We ran rSCAN on copper germanium sulfide (Cu2GeS3) [Imm2, No. 44] and found that its DOS near EF (about ±0.2 eV) is 0.061 states/eV per atom. When IrPtZnZr [I-4m2, No. 119] is calculated with PET-OMat-S (machine-learned potential), the elastic tensor component C44 is 83.01 GPa, the isotropic Poisson ratio (VRH) is 0.341, the longitudinal wave velocity of the polycrystalline aggregate is 4.424 km/s, the polycrystalline shear wave velocity is 2.171 km/s and the elastic-constant Debye temperature TD is 286.9 K. When BeS3Te2Zn4 [R3m, No. 160] (under biaxial strain of +2% in the (10-10) plane, other dimensions fixed) is calculated with HSE06, the mean nearest-neighbour (NN) spacing is 2.411 Å, the shortest bond length from Zn to its first coordination sphere is 2.360 Å and the maximum distance from Zn to its first-shell neighbors is 2.659 Å. When Co2In2Ni [R3m, No. 160] (keeping the Co2NiAl2 lattice) is calculated with PBEsol, the net magnetization is 0.3 Bohr magnetons per atom. We ran PBEsol on Al4Rh2Ru [Cmmm, No. 65] (remark: without LO-TO splitting) and found that its highest phonon wavenumber at q = 0 (without LO–TO splitting) is 376 cm-1. When MoW2 [Cmmm, No. 65] is calculated with r2SCAN+D3(BJ), the DOS near EF (about ±0.2 eV) is 0.447 states/eV per atom. We ran HSE06 on Br3ClHgK2 [Cm, No. 8] and found that its theoretical smallest direct gap is 3.554 eV. We ran r2SCAN+D3(BJ)-ATM on Hg4S3Se [Amm2, No. 38] and found that its volume is 28 Å^3/atom.